Calculated properties

According to LDA, a sheet of Ge5SiAsP5 (space group Cm) (3 layers) (remark: doubtful) has an electron affinity of 4.40 eV.

According to HSE06@PBE, the (100) surface of Ca2SnO4 (space group Pbam) (8.6 Å film) has an electron affinity of 3.69 eV.